Calculations on rhombohedral Ca2MnI6 (R-3) with BEEF-vdW yield an enthalpy of formation of -1.50 eV/atom.
With GGA-PBEsol, we obtain for tetragonal MoCrIr6 (P4/mmm) (-4.5% [100] uniaxial strain) an electronic density of states near the Fermi level (within about 0.2 eV) of 0.667 states/eV per atom, a spin polarization around the Fermi energy of 37.06 %, a maximum atom-resolved spin moment of 1.865 μ_B, a ΔE vs. the undeformed cell of 62.61 meV atom⁻¹ and a tension-positive uniaxial stress of -33.78 GPa.
With HSE06+D3, we obtain for rhombohedral CIN (R3m) a CBM effective mass of 0.89 m₀.
Calculations on orthorhombic ordered In0.25Al0.75P0.75Sb0.25 (Pmm2) (+1% [001] uniaxial strain) with rev-vdW-DF2 yield a calculated minimum vertical band gap of 0.890 eV.
Calculations on tetragonal Mg4Mo2N (I4/mmm) with r2SCAN meta-GGA yield a cell volume per atom of 17.3 Å³ per atom.
Calculations on monoclinic YSc2AlN4 (Cm) with mBJ yield a calculated band gap E_g of 1.36 eV.
With GW (G0W0@HSE06), we obtain for cubic cesium silver bismuth chloride a calculated minimum vertical band gap of 4.665 eV.
With PET-OMat-S (machine-learned potential), we obtain for tetragonal TiCu2Pt (P4/mmm) an elastic stiffness coefficient c44 of 42.99 GPa, a ν (Hill average) of 0.396, a polycrystalline longitudinal sound velocity of 4.228 km/s, a polycrystalline transverse sound velocity of 1.752 km/s and a Debye temperature from elastic constants of 244.9 K.
Calculations on orthorhombic TaW3Cu2 (Cmmm) (+3% [010] uniaxial strain) with PET-MAD-S 1.6 (machine-learned potential) yield a ΔE vs. the undeformed cell of 10.20 meV atom⁻¹ and a tension-positive uniaxial stress of 7.391 GPa.
Calculations on monoclinic potassium cyanide (Cc) (at 1 GPa) with GGA-PBEsol yield an onset of the high-absorption region (α ≥ 10/μm) of 6.126 eV, an optical reflectance for 589 nm light of 5.387 %, an index of refraction n for 589 nm light of 1.605, an Im(ñ) at 589 nm of 0.000, an index of refraction n for 193 nm light of 2.080 and an Im(ñ) at 193 nm of 0.291. Experiment gives KCN (cubic, Fm-3m) at ambient pressure a refractive index of 1.41 (at 589 nm).
With r²SCAN+SOC, we obtain for monoclinic Y3Sc3C2 (C2) an electronic density of states near the Fermi level (within about 0.2 eV) of 1.082 states/eV per atom.
With HSE06+D3, we obtain for triclinic C4H6Cl10Sn4 (P-1) a cell volume per atom of 22.5 Å³ per atom.